Q: What does r2SCAN give for Zr2Ir3Ge in #166?
A: The volume-normalized absorption cross section of a small nanosphere in water (400–700 nm) is 14 μm²/μm³ and the volume-normalized absorption cross section of a small nanosphere in water (700–1350 nm) is 4.5 μm²/μm³.

Task: estimate the r²SCAN+rVV10 result for Pd3AuTe8 in #12.
Answer: volume-normalized absorption cross section of a small nanosphere in water (400–700 nm) 14 μm²/μm³ and volume-normalized absorption cross section of a small nanosphere in water (700–1350 nm) 2.4 μm²/μm³

Q: What does r2SCAN give for Y4MgPdZn2 in #166?
A: The volume-normalized absorption cross section of a small nanosphere in water (400–700 nm) is 20 μm²/μm³ and the volume-normalized absorption cross section of a small nanosphere in water (700–1350 nm) is 8.0 μm²/μm³.

Q: What does r2SCAN give for RuRh6Zn in #123?
A: The volume-normalized absorption cross section of a small nanosphere in water (400–700 nm) is 7.1 μm²/μm³ and the volume-normalized absorption cross section of a small nanosphere in water (700–1350 nm) is 1.5 μm²/μm³.

Q: What does r²SCAN+rVV10 give for Pt3RhSe8 in #166?
A: The volume-normalized absorption cross section of a small nanosphere in water (400–700 nm) is 12 μm²/μm³ and the volume-normalized absorption cross section of a small nanosphere in water (700–1350 nm) is 4.1 μm²/μm³.

Q: What does r2SCAN give for Ca2LaGe4 in #71?
A: The volume-normalized absorption cross section of a small nanosphere in water (400–700 nm) is 12 μm²/μm³ and the volume-normalized absorption cross section of a small nanosphere in water (700–1350 nm) is 9.5 μm²/μm³.

Q: What does r2SCAN give for Zn8Ga in #139?
A: The volume-normalized absorption cross section of a small nanosphere in water (400–700 nm) is 6.8 μm²/μm³ and the volume-normalized absorption cross section of a small nanosphere in water (700–1350 nm) is 0.30 μm²/μm³.

Task: estimate the r2SCAN result for Mg3PdAu in #63.
Answer: volume-normalized absorption cross section of a small nanosphere in water (400–700 nm) 20 μm²/μm³ and volume-normalized absorption cross section of a small nanosphere in water (700–1350 nm) 2.7 μm²/μm³